Task: estimate the PBEsol on HSE06 geometries result for Sr incorporated on the Ga sublattice in wurtzite GaN (charge 0, spin 1/2, about Cs symmetry, nucleus: Ga with 4 N at 1.93 to 1.95 Å, 4.61 Å from the atom with the most spin, mean of 2 alike).
Answer: nuclear quadrupole coupling constant (NQCC) of gallium-69 -4.15 MHz and net spin within the atom's Voronoi cell 0.004 electrons

Task: estimate the r2SCAN on HSE06 geometries result for Ga on Sn's site next to Ta on Sn's site in rutile SnO2 (P42/mnm) (charge +1, spin 1/2, about Cs symmetry, nucleus: Ga with 5 O at 1.94 to 2.16 Å, part of the defect, 2.16 Å from the atom with the most spin).
Answer: nuclear quadrupole coupling constant (NQCC) of gallium-69 21.9 MHz and net spin within the atom's Voronoi cell -0.008 electrons

Task: estimate the HSE06 result for the S–Fe complex (S$_{O}$–Fe$_{Ga}$) in monoclinic Ga$_{2}$O$_{3}$ (charge +2, spin 5/2, on the O site with 3 Ga at a mean 1.91 Å and the Ga site with 6 O at a mean 2.00 Å, about C1 symmetry, nucleus: Ga with 4 O at 1.84 to 1.86 Å, 3.37 Å from the atom with the most spin) (remark: the sign means little, as η is near 1).
Answer: nuclear quadrupole coupling constant (NQCC) of gallium-69 -14.0 MHz and EFG asymmetry parameter η 0.94

Q: What does HSE06 give for Tc incorporated on the Ga sublattice in monoclinic InGaZnO$_{4}$ (P2/m, monoclinic) (Ga and Zn ordered in rows, charge 0, spin 2, about Cs symmetry, nucleus: Ga with 5 O at 1.91 to 2.02 Å, 3.15 Å from the atom with the most spin)?
A: The nuclear quadrupole coupling constant (NQCC) of gallium-69 is 14.4 MHz, the EFG asymmetry parameter η is 0.33, the net spin within the atom's Voronoi cell is 0.006 electrons, the N$_{s}$↑ − N$_{s}$↓ in the atom's PAW sphere is 0.005 electrons and the p-orbital spin population in the atom's PAW sphere is 0.003 electrons.